Within DFT-r2SCAN, LiSr2MgSn2 (space group P21/c) is found to have a formation energy from the elements of -0.6 eV atom⁻¹.
Within r2SCANh, ordered AgCd0.125Zn1.875GaS4 (space group I-4, #82) is found to have a formation energy from the elements of -0.8 eV atom⁻¹.
Within DFT-HSE06, Ga2O12Se4Sr (space group P-1, #2) (nonmagnetic calculation) is found to have a formation energy from the elements of -1.4 eV atom⁻¹.
Within DFT-r2SCAN, Ca3Ga2N4 (space group I41/acd) is found to have a formation energy from the elements of -0.9 eV atom⁻¹.
ZnBe2Te3 (space group Cc) was studied in DFT-r2SCAN, where its formation energy from the elements equals -0.5 eV atom⁻¹.
K3SbTe3 (space group P213, #198) was studied in r2SCAN+rVV10, where its formation energy from the elements equals -0.9 eV atom⁻¹.
Within DFT-r2SCAN, Ga2Mn4Rh3 (space group P-1, #2) is found to have a formation energy from the elements of -0.5 eV atom⁻¹.
GeHgS (space group P21/m, #11) was studied in DFT-HSE06, where its formation energy from the elements equals -0.1 eV atom⁻¹.